With r²SCAN+U, we obtain for Al3O6V (R3) a bulk modulus of 246 GPa.
Calculations on Cl6MgPb (P-31c) with DFT (r2SCAN) yield a bulk modulus of 11 GPa.
With DFT (r2SCAN), we obtain for Ir4Mn5PdRh (P4/mmm) a bulk modulus of 207 GPa.
With DFT (r2SCAN), we obtain for O5Ti3 (Cmcm) a bulk modulus of 195 GPa.
With r²SCAN+rVV10, we obtain for MgZn2Be3Te6 (I-42d) a bulk modulus of 53 GPa.
With DFT (r2SCAN), we obtain for Co4Ni5 (I4/mmm) a bulk modulus of 220 GPa.
Calculations on MgSn2F9 (P-1) with DFT (r2SCAN) yield a bulk modulus of 21 GPa.
With DFT (r2SCAN), we obtain for Pt4Ag3Au5 (Cm) a bulk modulus of 176 GPa.